DFT results

Zr2TeSe2 (space group C2/c) / DFT-r2SCAN / wavelength at the reflectance minimum 650 nm / reflectance at the local minimum of the reflection spectrum 28 %